Simulation summary

formula & symmetry & functional & result \\
\hline
Cu$_2$CdSiS$_2$TeSe & P1, triclinic & HSE06 & average distance between Te and its 4 nearest neighbours 2.618 Å \\
Mg2CdTeSe2 & Cc & r2SCAN & average distance between Te and its 4 nearest neighbours 2.787 Å; average distance between Se and its 4 nearest neighbours 2.618 Å \\
Li2Tl2STe2Se & C2 & HSE06 & average distance between Te and its 4 nearest neighbours 2.798 Å; average distance between Se and its 4 nearest neighbours 2.642 Å \\
CdHg2ZnTe3S & Pm & r2SCAN & average distance between Te and its 4 nearest neighbours 2.780 Å; average distance between S and its 4 nearest neighbours 2.583 Å \\
LiCd$_2$InTeSe$_3$ & Cm, monoclinic & HSE06 & average distance between Te and its 4 nearest neighbours 2.788 Å; average distance between Se and its 4 nearest neighbours 2.631 Å \\
Zn4Cd2TeSSe4 & P1, triclinic & PBEsol & average distance between Te and its 4 nearest neighbours 2.639 Å \\
Mg$_2$Cd$_2$Zn$_2$TeSe$_5$ & Pm, monoclinic & r2SCAN & average distance between Te and its 4 nearest neighbours 2.690 Å; average distance between Se and its 4 nearest neighbours 2.584 Å \\
Cd3Hg3Se2Te4 & Cm & r2SCAN & average distance between Te and its 4 nearest neighbours 2.833 Å \\
AgHg$_2$InTe$_2$Se$_2$ & Fmm2, orthorhombic & r2SCAN & average distance between Te and its 4 nearest neighbours 2.804 Å \\